* amorphous InGaZnO4 of low density (5.53 g/cm³), Zn atom (with a share of the trapped electrons; neighbours O at 1.94, 1.98 and 2.13 Å; nearest metal In at 2.52 Å; 2.7 Å from the defect) at an O vacancy holding one H (charge -1; as H on metal; the missing O was bonded to 1 In, 2 Ga and 1 Zn; nearest metals Ga at 1.8 Å, In at 2.5 Å, Ga at 2.5 Å, Zn at 2.7 Å and Zn at 2.9 Å): r²SCAN (remark: not checked against measurements; a learned potential made the glass; it may ionize in a larger cell; metals trap two of the electrons, and in HSE06 such forms are almost never as stable as charge +1; includes a lasting rearrangement of the glass; without the cell's charged background, about 0.2 eV higher per unit of positive charge; with the core hole its sign may differ) initial-state Zn 1s binding energy relative to the average for zinc in the defect-free film 0.32 eV, Zn 1s BE shift (initial state only, same atom, defective minus pristine) 0.10 eV
* amorphous In-Zn oxide (In:Zn = 1:3), Zn atom (bonded to 4 O; 2.77 Å from the defect) at an O vacancy holding one H (charge +1; as H on metal; the missing O was bonded to 2 In and 2 Zn; nearest metals Zn at 1.8 Å, Zn at 2.3 Å, In at 2.5 Å, In at 2.6 Å and Zn at 2.8 Å): r²SCAN (remark: not checked against measurements; a learned potential made the glass; without the cell's charged background, about 0.2 eV higher per unit of positive charge; with the core hole its sign may differ) initial-state Zn 1s binding energy relative to the average for zinc in the defect-free film 0.17 eV, Zn 1s BE shift (initial state only, same atom, defective minus pristine) 0.12 eV
* amorphous indium gallium zinc oxide with an atomic ratio of In:Ga:Zn = 1:1:2, Zn atom (neighbours O at 1.90, 1.98, 1.98 and 1.99 Å; nearest metal In at 3.01 Å; 2.33 Å from the defect) at interstitial H (charge +1; as a hydroxyl; nearest metals Zn at 2.3 Å, In at 2.6 Å, In at 2.8 Å, Ga at 2.8 Å and Zn at 3.3 Å): r²SCAN (remark: not checked against measurements; a learned potential made the glass; without the cell's charged background, about 0.2 eV higher per unit of positive charge; with the core hole its sign may differ) initial-state Zn 1s binding energy relative to the average for zinc in the defect-free film 0.45 eV, Zn 1s BE shift (initial state only, same atom, defective minus pristine) 0.38 eV
* amorphous indium gallium zinc oxide with an atomic ratio of In:Ga:Zn = 1:3:6, Zn atom (bonded to 4 O; 3.72 Å from the defect) at interstitial H (charge -1; as H on metal; nearest metals Ga at 1.6 Å, Zn at 2.1 Å, In at 2.7 Å, Zn at 3.2 Å and Ga at 3.3 Å): r²SCAN (remark: not checked against measurements; a learned potential made the glass; usually not the lowest form at this charge; includes a lasting rearrangement of the glass; without the cell's charged background, about 0.2 eV higher per unit of positive charge; with the core hole its sign may differ) initial-state Zn 1s binding energy relative to the average for zinc in the defect-free film -0.04 eV, Zn 1s BE shift (initial state only, same atom, defective minus pristine) 0.05 eV
* amorphous In-Ga-Zn oxide (In:Ga:Zn = 3:2:1), Zn atom (bonded to 5 O; 3.98 Å from the defect) at an O vacancy holding one H (charge -1; as H on metal; the missing O was bonded to 3 In and 1 Ga; nearest metals Ga at 1.6 Å, In at 1.7 Å, In at 2.3 Å, In at 2.5 Å and Ga at 3.7 Å): r²SCAN (remark: not checked against measurements; a learned potential made the glass; it may ionize in a larger cell; metals trap two of the electrons, and in HSE06 such forms are almost never as stable as charge +1; without the cell's charged background, about 0.2 eV higher per unit of positive charge; with the core hole its sign may differ) initial-state Zn 1s binding energy relative to the average for zinc in the defect-free film -0.08 eV, Zn 1s BE shift (initial state only, same atom, defective minus pristine) -0.01 eV
* amorphous indium gallium zinc oxide with an atomic ratio of In:Ga:Zn = 5:1:6, Zn atom (neighbours O at 1.94, 1.96, 1.98 and 2.06 Å; nearest metal Zn at 2.92 Å; 2.43 Å from the defect) at interstitial H (charge +1; as a hydroxyl; nearest metals Zn at 2.4 Å, Zn at 2.5 Å, In at 2.5 Å, Zn at 2.5 Å and Ga at 2.6 Å): r²SCAN (remark: not checked against measurements; a learned potential made the glass; without the cell's charged background, about 0.2 eV higher per unit of positive charge; with the core hole its sign may differ) initial-state Zn 1s binding energy relative to the average for zinc in the defect-free film 0.32 eV, Zn 1s BE shift (initial state only, same atom, defective minus pristine) 0.41 eV
* amorphous indium gallium zinc oxide with an atomic ratio of In:Ga:Zn = 1:1:4, Zn atom (bonded to 4 O; to 5 O without the defect; 2.35 Å from the defect) at an O vacancy holding one H (charge -1; as H on metal; the missing O was bonded to 1 In, 1 Ga and 1 Zn; nearest metals Ga at 2.0 Å, In at 2.1 Å, Zn at 2.4 Å, In at 3.2 Å and Zn at 3.5 Å): r²SCAN (remark: not checked against measurements; a learned potential made the glass; it may ionize in a larger cell; metals trap two of the electrons, and in HSE06 such forms are almost never as stable as charge +1; without the cell's charged background, about 0.2 eV higher per unit of positive charge; with the core hole its sign may differ) initial-state Zn 1s binding energy relative to the average for zinc in the defect-free film 0.34 eV, Zn 1s BE shift (initial state only, same atom, defective minus pristine) 0.45 eV
* amorphous GaZnO_x (Ga/Zn = 1/5), Zn atom (bonded to 4 O; 2.88 Å from the defect) at an O vacancy holding two H (charge 0; as two H on metals; the missing O was bonded to 4 Zn; nearest metals Zn at 1.7 Å, Zn at 1.8 Å, Zn at 2.8 Å, Zn at 2.9 Å and Zn at 3.7 Å): r²SCAN (remark: not checked against measurements; a learned potential made the glass; with the core hole its sign may differ) initial-state Zn 1s binding energy relative to the average for zinc in the defect-free film 0.80 eV, Zn 1s BE shift (initial state only, same atom, defective minus pristine) 0.57 eV
* amorphous indium gallium zinc oxide with an atomic ratio of In:Ga:Zn = 5:1:3, Zn atom (bonded to 4 O; 3.83 Å from the defect) at an O vacancy (charge +2; the missing O was bonded to 2 In and 2 Zn; nearest metals Zn at 2.3 Å, In at 2.6 Å, Zn at 2.8 Å, In at 2.8 Å and Ga at 3.1 Å): r²SCAN (remark: not checked against measurements; a learned potential made the glass; includes a lasting rearrangement of the glass; without the cell's charged background, about 0.2 eV higher per unit of positive charge; with the core hole its sign may differ) initial-state Zn 1s binding energy relative to the average for zinc in the defect-free film 0.12 eV, Zn 1s BE shift (initial state only, same atom, defective minus pristine) 0.13 eV
* amorphous indium gallium zinc oxide with an atomic ratio of In:Ga:Zn = 1:2:1, Zn atom (bonded to 4 O; 3.97 Å from the defect) at an O vacancy holding two H (charge 0; as two H on metals; the missing O was bonded to 1 In, 2 Ga and 1 Zn; nearest metals Ga at 1.8 Å, Ga at 2.1 Å, In at 2.1 Å, Zn at 2.6 Å and Zn at 3.6 Å): r²SCAN (remark: not checked against measurements; a learned potential made the glass; with the core hole its sign may differ) initial-state Zn 1s binding energy relative to the average for zinc in the defect-free film -0.41 eV, Zn 1s BE shift (initial state only, same atom, defective minus pristine) -0.08 eV
* amorphous indium gallium zinc oxide with an atomic ratio of In:Ga:Zn = 2:1:3, Zn atom (bonded to 4 O; 3.64 Å from the defect) at interstitial H (charge -1; as H on metal; nearest metals Zn at 1.7 Å, In at 2.0 Å, Zn at 3.0 Å, In at 3.0 Å and Zn at 3.5 Å): r²SCAN (remark: not checked against measurements; a learned potential made the glass; usually not the lowest form at this charge; without the cell's charged background, about 0.2 eV higher per unit of positive charge; with the core hole its sign may differ) initial-state Zn 1s binding energy relative to the average for zinc in the defect-free film 0.11 eV, Zn 1s BE shift (initial state only, same atom, defective minus pristine) -0.09 eV
* amorphous In-Zn oxide (In:Zn = 1:1), Zn atom (bonded to 4 O and 1 H; to 5 O without the defect; 1.82 Å from the defect) at an O vacancy holding one H (charge +1; as H on metal; the missing O was bonded to 1 In and 3 Zn; nearest metals Zn at 1.9 Å, Zn at 2.0 Å, Zn at 2.2 Å, In at 2.4 Å and Zn at 3.0 Å): r²SCAN (remark: not checked against measurements; a learned potential made the glass; without the cell's charged background, about 0.2 eV higher per unit of positive charge; with the core hole its sign may differ) initial-state Zn 1s binding energy relative to the average for zinc in the defect-free film 0.23 eV, Zn 1s BE shift (initial state only, same atom, defective minus pristine) 0.88 eV
* amorphous indium gallium zinc oxide with an atomic ratio of In:Ga:Zn = 4:2:3, Zn atom (bonded to 4 O; 3.12 Å from the defect) at an O vacancy (charge 0; the missing O was bonded to 1 In, 1 Ga and 1 Zn; nearest metals Ga at 1.6 Å, Zn at 1.7 Å, In at 2.3 Å, In at 3.0 Å and Zn at 3.1 Å): r²SCAN (remark: not checked against measurements; a learned potential made the glass; with the core hole its sign may differ) initial-state Zn 1s binding energy relative to the average for zinc in the defect-free film 0.06 eV, Zn 1s BE shift (initial state only, same atom, defective minus pristine) 0.02 eV
* amorphous InZnO_x (In/Zn = 1/2), Zn atom (bonded to 4 O; 2.52 Å from the defect) at interstitial H (charge -1; as a hydroxyl; nearest metals Zn at 2.5 Å, Zn at 2.5 Å, Zn at 2.7 Å, In at 2.9 Å and Zn at 3.1 Å): r²SCAN (remark: not checked against measurements; a learned potential made the glass; it may ionize in a larger cell; metals trap two of the electrons, and in HSE06 such forms are almost never as stable as charge +1; includes a lasting rearrangement of the glass; without the cell's charged background, about 0.2 eV higher per unit of positive charge; with the core hole its sign may differ) initial-state Zn 1s binding energy relative to the average for zinc in the defect-free film -0.10 eV, Zn 1s BE shift (initial state only, same atom, defective minus pristine) -0.03 eV